Simulation summary

crystal & symmetry & case & method & result \\
\hline
Al3 Cu2 & P$\bar{3}$m1, no. 164 & free-standing [10$\bar{1}$0] nanowire (d = 0.74 nm), modeled as a periodic Al$_{13}$Cu$_{8}$ cell of 21 atoms & r2SCAN meta-GGA & fraction of bulk bonds broken in the ideal cut (bond cutoff 3 Å) 31 %; share of atoms with fewer nearest neighbours than in the bulk (ideal cut) 86 % \\
Pd1 Si1 & Pnma, no. 62 & free-standing [001] nanowire (d = 0.86 nm), modeled as a periodic Pd$_{12}$Si$_{12}$ cell of 24 atoms & r2SCAN meta-GGA & fraction of bulk bonds broken in the ideal cut (bond cutoff 2.93 Å) 30 %; share of atoms with fewer nearest neighbours than in the bulk (ideal cut) 79 % \\
Si1 Ta2 & I4/mcm, no. 140 & free-standing [001] nanowire (d = 0.85 nm), modeled as a periodic Ta$_{12}$Si$_{6}$ cell of 18 atoms & r2SCAN meta-GGA & fraction of bulk bonds broken in the ideal cut (bond cutoff 3.16 Å) 29 %; share of atoms with fewer nearest neighbours than in the bulk (ideal cut) 78 % \\